LaNaSe2 (R-3m), (10-10) face, film thickness 12.5 Å; DFT (r2SCAN); computed smallest valence-to-conduction band gap at the same k-point 2.112 eV
AuLaN (P4/nmm), neutral Au vacancy (V_Au), supercell of 24 atoms; DFT (r2SCAN); electronic DOS in a window of about ±0.4 eV centered on the Fermi energy 0.206 states/eV per atom
Ca2WO5 (C2); DFT (PBEsol); formation enthalpy -2.77 eV per atom
Nb2Hf2CN2 (Imm2), substitutional Ta impurity at the Nb site (Ta_Nb) (5-fold site), dopant: Ta, 25%; hybrid DFT (HSE06); electronic DOS in a window of about ±0.4 eV centered on the Fermi energy 0.303 states/eV per atom